r2SCAN gives Si at the Σ3 CSL twist boundary on the (110) plane of bcc W (solute in place of W, solute density per area 4.69 nm⁻²) a shortest Si–W interatomic distance of 2.61 Å, a smallest distance between two Si atoms of 2.74 Å, a Si solute Bader net charge of -0.41 e and a dilation normal to the GB plane relative to the clean GB of -0.12 Å.